Formula & Space group & Case & Theory & Result \\
\hline
barium bismuth oxide (Ba5Bi2O10) & Cc & electrons in the conduction band & r²SCAN with spin–orbit coupling & S (300 K, doping 1e+18 cm⁻³) -441 μV/K; S (300 K, doping 1e+19 cm⁻³) -248 μV/K; S (300 K, doping 1e+20 cm⁻³) -88 μV/K; S (300 K, doping 1e+21 cm⁻³) -8 μV/K \\
BaAl2Si3O4N4 & Cmc2_1 & electrons in the conduction band & r²SCAN with spin–orbit coupling & S (300 K, doping 1e+21 cm⁻³) -22 μV/K \\
yttrium hexacyanocobaltate & P6_3/mmc & electrons in the conduction band & r²SCAN with spin–orbit coupling & S (300 K, doping 1e+21 cm⁻³) -54 μV/K \\
potassium rhodizonate (KC3O3) & - & holes & HSE06 with spin–orbit coupling & S (300 K, doping 1e+18 cm⁻³) 681 μV/K; S (300 K, doping 1e+19 cm⁻³) 483 μV/K; S (300 K, doping 1e+20 cm⁻³) 287 μV/K; S (300 K, doping 1e+21 cm⁻³) 103 μV/K \\